According to r²SCAN, Ni2Pd3 in P4132 has a mass per unit volume of 10.86 g/cc, an energy above the convex hull of competing phases of 56 meV/atom, an E_coh of 4.28 eV atom⁻¹ and a DOS(EF) of 1.60 per eV per atom.